DFT results

formula, system, functional, remark, ΔZPE of the forward barrier for H [eV], ZPE correction to the forward barrier (D) [eV], "zero-point vibrational energy correction to the reverse activation barrier, ordinary hydrogen (¹H) [eV]", "zero-point vibrational energy correction to the reverse activation barrier, deuterium isotope [eV]", "ZPE(final state) − ZPE(initial state), H isotope [eV]", ZPE correction to the reaction energy (D) [eV]
"threefold-coordinated Si with two C and one N neighbours and an unpaired dangling bond, near the nitrided SiO₂/4H-SiC(112̄0) interface", "0.6 Å into the 4H-SiC from interface 2, total charge 0, reaction: Si-H + H′2 → Si-H′ + HH′", r²SCAN, one path at one site in one model; only H's modes are counted; the same calculation in HSE06 missed its lab check, -0.042, -0.030, 0.018, 0.013, -0.060, -0.042
vacant O site near the interface of the HfO2/SiO2 stack on the (110) face of Si, "0.3 Å into the amorphous SiO2 from interface 1, the upper (110) face of Si against SiO2, total charge 0, reaction: Si-Si + H2 → Si-H + H-Si", r²SCAN, one path at one site in one model; only H's modes are counted; not checked against measurements, 0.028, 0.020, -0.062, -0.044, 0.091, 0.064
O-vacancy defect near the interface of an amorphous HfO2 film on amorphous InGaZn4O7, "1.8 Å into the amorphous HfO2 from interface 1, total charge 0, reaction: the O vacancy + H2 → 2 H on its cations", r²SCAN, "one path at one site in one model; may include a change elsewhere in the stack; the reactants have a lower arrangement; only H's modes are counted, with one too many at the saddle; not checked against measurements", -0.135, -0.096, -0.096, -0.068, -0.039, -0.028
Ge dangling bond back-bonded to two Ge and one O near the SiO2/Ge(001) interface, "0.6 Å into the Ge from interface 1, total charge 0, reaction: Ge• + HF → Ge-F + H", r²SCAN, "one path at one site in one model; the released atom ends up bonded, not free; the reactants have a lower arrangement; only H's modes are counted; not checked against measurements", -0.160, -0.113, -0.109, -0.077, -0.050, -0.036